Simulation summary

Task: estimate the HSE12 result for Sn4CGe3 [P-4m2].
Answer: density of states N(E) averaged over approximately EF ± 0.2 eV 0.019 states/eV per atom

Q: What does LDA give for Sc2O2Te [P-3m1]?
A: The density of states N(E) averaged over approximately EF ± 0.2 eV is 0.145 states/eV per atom.

Q: What does r2SCAN+rVV10 give for trigonal W2Si [P-3m1, #164] (using the W2Al cell parameters)?
A: The density of states N(E) averaged over approximately EF ± 0.2 eV is 0.618 states/eV per atom and the Fermi velocity averaged over the Fermi surface is 6.432 10⁵ m/s.

Task: estimate the r²SCAN result for HfZr3Zn2 [P4mm].
Answer: density of states N(E) averaged over approximately EF ± 0.2 eV 0.838 states/eV per atom, direction-averaged Drude plasma frequency 3.853 eV, in-plane Drude plasma frequency 4.267 eV, intraband plasma frequency ωp (E ∥ c) 2.850 eV, ρ0λ averaged over transport directions 13.49 10⁻¹⁶ Ω m² and basal-plane ρλ 11.15 10⁻¹⁶ Ω m²

Q: What does GAM give for Cu3Au-type VPt3?
A: The density of states N(E) averaged over approximately EF ± 0.2 eV is 1.230 states/eV per atom, the Fermi velocity averaged over the Fermi surface is 2.191 10⁵ m/s, the spin polarization near the Fermi level is 75.01 % and the highest spin moment of any atom is 1.586 μ_B.
As measured, VPt3 (phase not stated) has an ordered moment of 1 μB (for V, 1.7 K, atomically ordered).

Task: estimate the r²SCAN result for cubic TiPt2Al [Fm-3m, #225] (using the TiCu2Al cell parameters).
Answer: density of states N(E) averaged over approximately EF ± 0.2 eV 0.739 states/eV per atom and Fermi velocity averaged over the Fermi surface 4.371 10⁵ m/s

Task: estimate the GGA-PBEsol result for SrCu4Sb2 [R-3m].
Answer: density of states N(E) averaged over approximately EF ± 0.2 eV 0.302 states/eV per atom

Q: What does HSE give for cubic ScCuNiSn [F-43m, #216]?
A: The density of states N(E) averaged over approximately EF ± 0.2 eV is 0.264 states/eV per atom, the Fermi velocity averaged over the Fermi surface is 5.926 10⁵ m/s, the Voigt–Reuss–Hill shear modulus is 51.99 GPa, the Young's modulus E in the Hill approximation is 136.6 GPa, the elastic stiffness coefficient c11 is 158.8 GPa and the elastic stiffness coefficient c12 is 103.5 GPa.

Q: What does LDA (VWN) give for tetragonal NbNi2In [P4/mmm, #123]?
A: The density of states N(E) averaged over approximately EF ± 0.2 eV is 0.796 states/eV per atom and the Fermi velocity averaged over the Fermi surface is 2.925 10⁵ m/s.

Q: What does HISS+SOC give for SrCaPtCu [F-43m] (on the lattice of SrCaPtAu)?
A: The density of states N(E) averaged over approximately EF ± 0.2 eV is 0.417 states/eV per atom and the Fermi velocity averaged over the Fermi surface is 6.773 10⁵ m/s.

Q: What does r²SCAN give for MnP-type PtSi?
A: The density of states N(E) averaged over approximately EF ± 0.2 eV is 0.227 states/eV per atom.

Task: estimate the GGA-PBEsol result for orthorhombic W2Nb [Cmmm, #65].
Answer: density of states N(E) averaged over approximately EF ± 0.2 eV 0.441 states/eV per atom

Task: estimate the HSE03 result for Ti4Mn [I4/m] (on the lattice of Ti4Mo).
Answer: density of states N(E) averaged over approximately EF ± 0.2 eV 1.149 states/eV per atom

Q: What does optPBE-vdW give for tetragonal La3AuGa2 [P4/mmm, #123] (-2.25% (001) biaxial strain, out-of-plane dimension fixed)?
A: The density of states N(E) averaged over approximately EF ± 0.2 eV is 0.937 states/eV per atom, the strain energy is 11.27 meV per atom and the half-trace of the in-plane stress tensor (compression negative) is -2.985 GPa.

Task: estimate the r²SCAN result for RhCu2In [P4/mmm] (-1.2% uniaxial strain along [001]).
Answer: density of states N(E) averaged over approximately EF ± 0.2 eV 0.247 states/eV per atom, Fermi velocity averaged over the Fermi surface 6.779 10⁵ m/s, strain energy 0.808 meV per atom and stress along the uniaxial loading direction (positive for tension) -1.528 GPa

Q: What does HSE give for orthorhombic Hf3TaCN3 [Pmm2, #25] (remark: doubtful: the k-mesh, or the interpolation on it, may be too coarse)?
A: The density of states N(E) averaged over approximately EF ± 0.2 eV is 0.236 states/eV per atom.

Task: estimate the r²SCAN result for rhombohedral La2RuCu3 [R-3m, #166].
Answer: density of states N(E) averaged over approximately EF ± 0.2 eV 0.584 states/eV per atom, direction-averaged Drude plasma frequency 3.600 eV, in-plane Drude plasma frequency 3.776 eV, intraband plasma frequency ωp (E ∥ c) 3.218 eV, ρ0λ averaged over transport directions 14.73 10⁻¹⁶ Ω m² and basal-plane ρλ 13.40 10⁻¹⁶ Ω m²

Q: What does HSE give for Ti2Au3Ag [P4mm] (on the lattice of Sc2Au3Ag)?
A: The density of states N(E) averaged over approximately EF ± 0.2 eV is 0.362 states/eV per atom, the spin polarization near the Fermi level is 16.54 % and the highest spin moment of any atom is 0.908 μ_B.

Q: What does MS-PBEl give for tetragonal WCo2Al3 [P4/mmm, #123]?
A: The density of states N(E) averaged over approximately EF ± 0.2 eV is 0.534 states/eV per atom.

Task: estimate the LDA result for tetragonal Zr2Cu2Ag2InAl [P-4m2, #115].
Answer: density of states N(E) averaged over approximately EF ± 0.2 eV 0.363 states/eV per atom

Task: estimate the r2SCAN+SOC result for hexagonal Ti6AgAl [P-6m2, #187] (remark: doubtful: the average over energy may be far from the value at the Fermi level itself, and can even change the other way).
Answer: density of states N(E) averaged over approximately EF ± 0.2 eV 1.396 states/eV per atom

Q: What does WC give for hexagonal LaPdPb [P63mc, #186]?
A: The density of states N(E) averaged over approximately EF ± 0.2 eV is 0.592 states/eV per atom.

Task: estimate the LDA (VWN) result for RuNiAg2 [Fm-3m].
Answer: density of states N(E) averaged over approximately EF ± 0.2 eV 0.749 states/eV per atom, Fermi velocity averaged over the Fermi surface 2.598 10⁵ m/s, spin polarization near the Fermi level -44.03 % and highest spin moment of any atom 1.375 μ_B

Q: What does r²SCAN give for rhombohedral Nb2AuC [R-3m, #166] (under biaxial strain of +1% in the (10-10) plane)?
A: The density of states N(E) averaged over approximately EF ± 0.2 eV is 0.494 states/eV per atom, the Fermi velocity averaged over the Fermi surface is 4.868 10⁵ m/s, the strain energy is 3.086 meV per atom and the half-trace of the in-plane stress tensor (compression negative) is 3.421 GPa.

Q: What does optB86b-vdW give for monoclinic V2Al3 [C2/m, #12]?
A: The density of states N(E) averaged over approximately EF ± 0.2 eV is 0.398 states/eV per atom.

Q: What does HISS give for monoclinic Ru5Ge [P2/m, #10] (+2% strain applied along the [010] axis)?
A: The density of states N(E) averaged over approximately EF ± 0.2 eV is 0.648 states/eV per atom, the strain energy is 4.266 meV per atom and the stress along the uniaxial loading direction (positive for tension) is 5.546 GPa.

Q: What does r²SCAN give for monoclinic SrMgYWO6 [Cm, #8] (using the CaMgYWO6 cell parameters)?
A: The density of states N(E) averaged over approximately EF ± 0.2 eV is 0.486 states/eV per atom.

Task: estimate the HSE result for trigonal Lu3Ag2Al [P-3m1, #164].
Answer: density of states N(E) averaged over approximately EF ± 0.2 eV 0.530 states/eV per atom

Task: estimate the LDA result for monoclinic SbAlB2P4 [Pm, #6] (using the GaAlB2P4 cell parameters).
Answer: density of states N(E) averaged over approximately EF ± 0.2 eV 0.298 states/eV per atom

Task: estimate the AM05 result for tetragonal Y3Co2Ga [P4/mmm, #123] (-2.25% (001) biaxial strain, out-of-plane dimension fixed).
Answer: density of states N(E) averaged over approximately EF ± 0.2 eV 0.608 states/eV per atom, spin polarization near the Fermi level 9.17 % and highest spin moment of any atom 0.555 μ_B

Q: What does LDA give for tetragonal VPd2Au [P4/mmm, #123] (+0.75% strain applied along the [100] axis)?
A: The density of states N(E) averaged over approximately EF ± 0.2 eV is 0.874 states/eV per atom and the Fermi velocity averaged over the Fermi surface is 4.148 10⁵ m/s.

Task: estimate the r²SCAN result for tetragonal HfSc2Au [P4/mmm, #123].
Answer: density of states N(E) averaged over approximately EF ± 0.2 eV 0.907 states/eV per atom and Fermi velocity averaged over the Fermi surface 3.100 10⁵ m/s